compound & case & method & remark & E$_{seg}$ at the most favorable segregation site, relative to a substitutional site in bulk Mo (negative if bound) [eV] \\
\hline
Pd at the Σ17 (530)/[001] STGB of body-centered cubic Mo & 1 solute atom per 0.87 nm² & RPBE & the same calculation in r2SCAN missed its lab check & -1.11 \\